| crystal | symmetry | functional | remark | result |
|---|---|---|---|---|
| Be2PN3 | Cmc21 | DD-RSH-CAM | - | calculated widest gap near the Fermi level 7.472 eV; calculated gap between filled and empty levels 7.472 eV |
| YScGa | P4/nmm | DFT (PBEsol) | without LO-TO splitting | top optical phonon 244 cm-1 |